With r²SCAN+rVV10, we obtain for Al adatom on free-standing O-doped 1H-WS$_2$ monolayer (one upper-face S replaced by O) (at the transition state for passing through) a shortest Al-W distance of 2.34 Å and a deformation energy of the sheet of 7.90 eV.